With SevenNet-l3i5+D3(BJ) (machine-learned potential), we obtain for cubic antiperovskite Ca3GeO in Pm-3m a formation enthalpy of -1.67 eV atom⁻¹.